EuSnN₂ (P3m1), under biaxial strain of -0.8% in the (0001) plane | PBE | volume 18.3 Å³/atom